{"compound": "Ba2TiSnO6", "space_group": "P4/mmm", "method": "SevenNet-0 (machine-learned potential)", "atomic volume [Å3/atom]": 14}
{"compound": "SiGe", "space_group": "P63/mmc", "system": "at a pressure of 4.5 GPa", "method": "DFT (PBE)", "atomic volume [Å3/atom]": 17}
{"compound": "PdCdSi", "space_group": "Fmmm", "system": "at a pressure of 1.5 GPa", "method": "PET-MAD-S 1.6 (machine-learned potential)", "atomic volume [Å3/atom]": 17}
{"compound": "KYTi2O6", "space_group": "Amm2", "method": "DFT (r2SCAN)", "atomic volume [Å3/atom]": 12}